DFT results

Within B3LYP-D4/C-PCM, the first intermediate in the aqueous cleavage of the Si-O bond of Si(OSiH3)2(OH)-OSiH3 (a cluster model of SiO2) by HF with H3PO4 (3 further explicit waters, etchant at 1 mol/L, its parts already together, associative path; at this point: adduct) is found to have a ∠(new ligand–central atom–leaving group) of 92 °.